adsorbed SiH2Br2 on bare Cu(111) (coverage 1.14 per nm², reacted: split into SiH2Br (on Cu) and Br (on Cu), 1 Br-Si bond opened) was studied in vdW-DF2 (remark: the same calculation in r2SCAN+rVV10 missed its lab check; other products may be lower), where its reactive adsorption energy from the gas (negative if exothermic) equals -0.64 eV.
Within scalar-relativistic PBE0, the isolated neutral As–Tc diatomic system (head-on approach along the lowest potential curve found, at the stated c.m. energy) (remark: not checked against measurements) is found to have a distance of closest approach r_0 at E = 1000 eV of 0.623 Å and a distance of closest approach r_0 at E = 3000 eV of 0.4498 Å.